Within r2SCAN, Sn19Zn4Sr3Ba (R3m) (temperature: 300) is found to have a r2SCAN-BTE phonon thermal conductivity at 300 K, maximised over all directions of 0.30 W m-1 K-1, a lattice contribution to the thermal conductivity at 300 K (directional average, single isotope per element, r2SCAN + BTE) of 0.29 W m-1 K-1, a r2SCAN BTE 4ph share of heat-carrying phonon scattering at T = 300 K of 30.0 %, a phonon mean free path at 50% cumulative lattice thermal conductivity at 300 K (BTE, r2SCAN) of 2.8 nm, a BTE-calculated LTC along the a axis at 300 K using r2SCAN of 0.28 W m-1 K-1 and a lattice thermal conductivity along the b axis at 300 K (BTE, r2SCAN) of 0.28 W m-1 K-1.
Within r2SCAN, Nd7Mn9O28 (Pm) (temperature: 300) (remark: without scattering by spins) is found to have a r2SCAN-BTE phonon thermal conductivity at 300 K, maximised over all directions of 4.44 W m-1 K-1, a lattice contribution to the thermal conductivity at 300 K (directional average, single isotope per element, r2SCAN + BTE) of 3.96 W m-1 K-1, a BTE-calculated LTC along the a axis at 300 K using r2SCAN of 4.18 W m-1 K-1, a lattice thermal conductivity along the b axis at 300 K (BTE, r2SCAN) of 3.53 W m-1 K-1 and a lattice contribution to the c-axis thermal conductivity at 300 K from Boltzmann transport theory at the r2SCAN level of 4.05 W m-1 K-1.
Ca2SrO3 (P-3m1) was studied in r2SCAN, where its r2SCAN-BTE phonon thermal conductivity at 300 K, maximised over all directions equals 9.52 W m-1 K-1.
Within r2SCAN, Sn2ZrO6 (Pmn2_1) is found to have a r2SCAN-BTE phonon thermal conductivity at 300 K, maximised over all directions of 33.76 W m-1 K-1.
ordered Mg0.5Zn0.5Se (P-4m2) was studied in r2SCAN+rVV10, where its r2SCAN-BTE phonon thermal conductivity at 300 K, maximised over all directions equals 15.90 W m-1 K-1.
Within r2SCAN, Cd3HgSb3As2P3 (P1) is found to have a r2SCAN-BTE phonon thermal conductivity at 300 K, maximised over all directions of 1.34 W m-1 K-1, a lattice contribution to the thermal conductivity at 300 K (directional average, single isotope per element, r2SCAN + BTE) of 1.04 W m-1 K-1, a r2SCAN BTE 4ph share of heat-carrying phonon scattering at T = 300 K of 15.9 %, a phonon mean free path at 50% cumulative lattice thermal conductivity at 300 K (BTE, r2SCAN) of 28.7 nm, a BTE-calculated LTC along the a axis at 300 K using r2SCAN of 1.00 W m-1 K-1 and a lattice thermal conductivity along the b axis at 300 K (BTE, r2SCAN) of 0.79 W m-1 K-1.
Ta4SrO11 (P6_322) was studied in r2SCAN, where its r2SCAN-BTE phonon thermal conductivity at 300 K, maximised over all directions equals 3.43 W m-1 K-1.
Within r2SCAN, Cu3Hg2Ga3Ge4Te16 (P2) is found to have a r2SCAN-BTE phonon thermal conductivity at 300 K, maximised over all directions of 1.50 W m-1 K-1.
Within r2SCAN+rVV10, Zn2GeTe4 (I-4) (temperature: 300) is found to have a r2SCAN-BTE phonon thermal conductivity at 300 K, maximised over all directions of 5.66 W m-1 K-1, a lattice contribution to the thermal conductivity at 300 K (directional average, single isotope per element, r2SCAN + BTE) of 5.17 W m-1 K-1, a r2SCAN BTE 4ph share of heat-carrying phonon scattering at T = 300 K of 8.5 %, a phonon mean free path at 50% cumulative lattice thermal conductivity at 300 K (BTE, r2SCAN) of 60.8 nm, a BTE-calculated LTC along the a axis at 300 K using r2SCAN of 5.66 W m-1 K-1 and a lattice thermal conductivity along the b axis at 300 K (BTE, r2SCAN) of 5.66 W m-1 K-1.
Within r2SCAN, GaLiGe2N4 (Pc) is found to have a r2SCAN-BTE phonon thermal conductivity at 300 K, maximised over all directions of 69.26 W m-1 K-1 and a r2SCAN isotope effect P = (κ_pure − κ_nat)/κ_nat on the lattice thermal conductivity at 300 K of 10.6 %.
Within r2SCAN, MgSi10C10 (R3m) (temperature: 300) is found to have a r2SCAN-BTE phonon thermal conductivity at 300 K, maximised over all directions of 140.76 W m-1 K-1, a lattice contribution to the thermal conductivity at 300 K (directional average, single isotope per element, r2SCAN + BTE) of 128.47 W m-1 K-1, a r2SCAN BTE 4ph share of heat-carrying phonon scattering at T = 300 K of 5.0 %, a phonon mean free path at 50% cumulative lattice thermal conductivity at 300 K (BTE, r2SCAN) of 95.8 nm, a BTE-calculated LTC along the a axis at 300 K using r2SCAN of 140.76 W m-1 K-1 and a lattice thermal conductivity along the b axis at 300 K (BTE, r2SCAN) of 140.76 W m-1 K-1.
K4Sn2Sb2BrCl (R3m) (temperature: 300) was studied in r2SCAN+rVV10, where its r2SCAN-BTE phonon thermal conductivity at 300 K, maximised over all directions equals 1.61 W m-1 K-1, its lattice contribution to the thermal conductivity at 300 K (directional average, single isotope per element, r2SCAN + BTE) equals 1.37 W m-1 K-1, its r2SCAN BTE 4ph share of heat-carrying phonon scattering at T = 300 K equals 12.0 %, its phonon mean free path at 50% cumulative lattice thermal conductivity at 300 K (BTE, r2SCAN) equals 15.6 nm, its BTE-calculated LTC along the a axis at 300 K using r2SCAN equals 1.61 W m-1 K-1 and its lattice thermal conductivity along the b axis at 300 K (BTE, r2SCAN) equals 1.61 W m-1 K-1.
wolframite-type indium tantalate was studied in r2SCAN, where its r2SCAN-BTE phonon thermal conductivity at 300 K, maximised over all directions equals 16.04 W m-1 K-1 and its κ_lat/α_linear (r2SCAN, 300 K) equals 3.19 MW/m.
delafossite CuAlO2 (R-3m) (temperature: 300) was studied in r2SCAN, where its r2SCAN-BTE phonon thermal conductivity at 300 K, maximised over all directions equals 74.93 W m-1 K-1, its lattice contribution to the thermal conductivity at 300 K (directional average, single isotope per element, r2SCAN + BTE) equals 63.40 W m-1 K-1, its r2SCAN BTE 4ph share of heat-carrying phonon scattering at T = 300 K equals 9.5 %, its phonon mean free path at 50% cumulative lattice thermal conductivity at 300 K (BTE, r2SCAN) equals 82.8 nm and its lattice contribution to the c-axis thermal conductivity at 300 K from Boltzmann transport theory at the r2SCAN level equals 74.93 W m-1 K-1. Experiment gives it a thermal conductivity of 3.5 W/(m K) (delafossite, 298 K, bulk material).
CdBa2Te3 (Pnma) (temperature: 300) was studied in r2SCAN+rVV10, where its r2SCAN-BTE phonon thermal conductivity at 300 K, maximised over all directions equals 1.37 W m-1 K-1, its lattice contribution to the thermal conductivity at 300 K (directional average, single isotope per element, r2SCAN + BTE) equals 1.03 W m-1 K-1, its r2SCAN BTE 4ph share of heat-carrying phonon scattering at T = 300 K equals 9.0 %, its phonon mean free path at 50% cumulative lattice thermal conductivity at 300 K (BTE, r2SCAN) equals 17.4 nm, its BTE-calculated LTC along the a axis at 300 K using r2SCAN equals 0.93 W m-1 K-1 and its lattice thermal conductivity along the b axis at 300 K (BTE, r2SCAN) equals 1.37 W m-1 K-1.
Within r2SCAN, delafossite copper scandium oxide (R-3m) (temperature: 300) is found to have a r2SCAN-BTE phonon thermal conductivity at 300 K, maximised over all directions of 28.96 W m-1 K-1, a lattice contribution to the thermal conductivity at 300 K (directional average, single isotope per element, r2SCAN + BTE) of 22.79 W m-1 K-1, a r2SCAN BTE 4ph share of heat-carrying phonon scattering at T = 300 K of 18.3 %, a phonon mean free path at 50% cumulative lattice thermal conductivity at 300 K (BTE, r2SCAN) of 72.7 nm, a BTE-calculated LTC along the a axis at 300 K using r2SCAN of 19.07 W m-1 K-1 and a lattice thermal conductivity along the b axis at 300 K (BTE, r2SCAN) of 19.07 W m-1 K-1.